Calculated properties

Task: estimate the r²SCAN+rVV10 result for the (102) surface of MgZn3Te4 [I-42m] (ending in MgZn3Te4 over MgZn3Te4, from the bulk band edges).
Answer: ionization potential 5.6 eV

Q: What does r²SCAN with HSE06 band edges give for O replacing P (OP) in monoclinic Mg2Si2As3P [C2, No. 5]?
A: The zero-phonon line energy E_ZPL for capture of a hole by the defect with charge 0 is 0.94 eV, the Franck–Condon shift for hole capture at charge 0 is 0.40 eV, the mean phonon energy ħω for hole capture at q = 0 is 26 meV, the lower bound on the electron–phonon coupling strength (Huang–Rhys S) for hole capture at defect charge 0 is 15.2, the classical barrier ΔEb for non-radiative hole capture in the 0 charge state is 0.18 eV and the vertical emission energy for radiative hole capture by the 0 state is 0.54 eV.

Q: What does r²SCAN with HSE06 band edges give for an interstitial H atom (H_i) in β-Cs2I4O11 (reservoirs: phases into which the host would decompose)?
A: The E_form (EF at midgap) is 1.12 eV.

Task: estimate the r2SCAN result for a (110)-oriented orthorhombic CaNb2O4 surface [Pbcm, No. 57] (2 Nb termination above 4 O and Ca).
Answer: half the trace of the surface stress tensor (tensile positive) 2.0 N/m

Task: estimate the r²SCAN with HSE06 band edges result for interstitial S (S_i) in tetragonal CdZnS2 [P-4m2, No. 115] (in the growth limit that most favours this defect).
Answer: E_form (EF at midgap) 1.50 eV

Q: What does r2SCAN give for a (0001)-oriented hexagonal Zr6FeSb2 surface [P-62m, No. 189] (Zr3Sb2 termination above Zr3Fe and, on the other side, Zr3Fe termination above Zr3Sb2)?
A: The surface energy averaged over both terminations is 1.72 J/m^2 and the average isotropic surface stress (positive = tensile) is 0.6 N/m.

Task: estimate the r²SCAN+rVV10 with HSE06 band edges result for a Te antisite on the Cd site (TeCd) in orthorhombic MgCd3Te4 [Amm2, No. 38] (site at 0 0 0.5, multiplicity 2, Wyckoff letter a).
Answer: (−1/−2) thermodynamic transition level above the valence band edge 1.53 eV and (−1/−2) thermodynamic transition level below the conduction band edge 0.38 eV

Task: estimate the r2SCAN result for a (21-3)-oriented triclinic Gd4Zr3O12 surface [P1, No. 1] (3 O termination above Gd4Zr3O9, from the bulk band edges).
Answer: E_vac − E_CBM 1.2 eV

Q: What does HSE06 give for F replacing Se (FSe) in tetragonal BiCuOSe [P4/nmm, No. 129]?
A: The (+1/0) thermodynamic transition level above the valence band edge is 1.13 eV and the (+1/0) thermodynamic transition level below the conduction band edge is 0.00 eV.

Q: What does r²SCAN+rVV10 give for a (111)-oriented vacancy-ordered double perovskite Cs2SnCl6 surface [Fm-3m, No. 225] (CsCl3 termination above Sn)?
A: The half the trace of the surface stress tensor (tensile positive) is 0.1 N/m.

Task: estimate the r2SCAN result for a random substitutional alloy of Ca2.5Sr1.5IrO6 [R-3c, No. 167].
Answer: formation energy per atom -2.6 eV/atom

Q: What does r²SCAN+U give for a (001)-oriented orthorhombic Ba6Mn5O16 surface [Cmce, No. 64] (a half layer of O termination above Mn)?
A: The magnetic moment within the atomic spheres of the uppermost Mn atoms is 2.35 μ_B.